Calculated properties

Calculations on GaAlO3 (space group Cm, No. 8) with GGA-PBEsol (remark: doubtful: it relaxed to a cell whose proportions differ from the given one's by over 8%) yield a direction-averaged optical dielectric constant of 2.941 and a static refractive index n(0) averaged over directions of 1.715.
Calculations on TiMoCu (space group P4/nmm, No. 129) with PET-MAD-S 1.6 (machine-learned potential) yield an enthalpy of formation of -0.17 eV/atom.